tetragonal PdKCsH4 (I-4m2) by r2SCAN+D3(BJ)-ATM => effective mass of electrons 0.95 m0
orthorhombic WSSe (Pmma), ultrathin sheet, 1 layer thick by rVV10 => effective mass of electrons 0.39 m0
K4I3Cl (Pm-3m) by DFT-r2SCAN => effective mass of electrons 0.37 m0
AgAu3Hg4Se2S2 (P1) by DFT-PBEsol => effective mass of electrons 0.21 m0
BaSrHfS4 (Cmmm) by DFT-HSE06 (remark: doubtful) => effective mass of electrons 0.27 m0
monoclinic ZnHgMg2Se3S (Cm) by DFT-PBEsol => effective mass of electrons 0.13 m0
rhombohedral Mo4TeS7 (R3m) by r2SCAN+rVV10 => effective mass of electrons 0.70 m0
Rb3CoH6 (Fm-3m) by DFT-PBEsol => effective mass of electrons 0.69 m0
VTeI (P21/m) by DFT (LDA) (remark: doubtful: the gap is so narrow that the bands may be inverted) => effective mass of electrons 1.21 m0
monoclinic RhTeBr (P21/m), ultrathin sheet, 1 layer thick by EV93 => effective mass of electrons 0.28 m0
monoclinic BiSb3O2S4 (Cm) by WC => effective mass of electrons 0.25 m0
monoclinic CoSeBr (C2/m), ultrathin sheet, 3 layers thick by rVV10 (remark: doubtful) => effective mass of electrons 0.41 m0
WMoSe2Te2 (Cm) by r2SCAN+D3(BJ) => effective mass of electrons 0.61 m0
monoclinic AgMgCl3 (P21/m) by DFT-HSE06 => effective mass of electrons 0.38 m0
orthorhombic GaInSc3N5 (Imm2) by MS0 => effective mass of electrons 0.36 m0
CsKSiF2Br2Cl2 (F222) by DFT-r2SCAN => effective mass of electrons 0.59 m0
monoclinic PtZr4HfS12 (C2/m) by GLLB-SC => effective mass of electrons 0.80 m0
orthorhombic cobalt phosphosulfide (Pca21) by DFT-r2SCAN => effective mass of electrons 2.22 m0
Sc2Zr2O7 (C2/m) by DFT-PBEsol => effective mass of electrons 0.87 m0
Mg2Pb3S3Se2 (R-3m) by AM05 => effective mass of electrons 0.28 m0
In2Al2GaP4As (Imm2) by DFT-r2SCAN (remark: doubtful) => effective mass of electrons 0.38 m0
triclinic Be2H3BO5 (P1), ultrathin sheet, 1 layer thick by rVV10 => effective mass of electrons 0.92 m0
monoclinic Sb6SeTe8 (C2/m), ultrathin sheet, 1 layer thick by HISS => effective mass of electrons 0.12 m0
orthorhombic Ti4PbCaBa2O12 (Fmm2) by DFT-r2SCAN => effective mass of electrons 0.82 m0
SrI2 (R-3m), sheet, 2 layers by HSE06+D3 => effective mass of electrons 0.58 m0
tetragonal Al2GaP2Sb (I-4m2) by DFT (LDA) (remark: doubtful) => effective mass of electrons 0.33 m0
trigonal PbLiRbCl6 (P312) by DFT-PBEsol => effective mass of electrons 1.01 m0
rhombohedral Cs4La4Se3STe4 (R3m) by r2SCAN+D4 => effective mass of electrons 0.58 m0
monoclinic Bi3Ba2SbO8 (Cm) by r2SCAN+D3(BJ) => effective mass of electrons 0.45 m0
tetragonal VNa2KSe4 (I-42m) by DFT-PBEsol => effective mass of electrons 0.90 m0
rhombohedral SrSbO3 (R3) by DFT-PBEsol => effective mass of electrons 1.12 m0
gamma-PdCl2 (P21/c), sheet, 1 layer by rev-vdW-DF2 => effective mass of electrons 0.85 m0